[r2SCAN] Ni solute at the Σ5(310)[001] STGB in fcc Ag, solute at its minimum-energy site, area per solute 1.07 nm²: shortest Ni-Ag distance from the solute = 2.52 Å, Bader charge of the Ni solute = 0.00 e, Hirshfeld magnetic moment of the Ni solute = 0.00 μB, Voronoi volume of the Ni solute = 14.0 Å³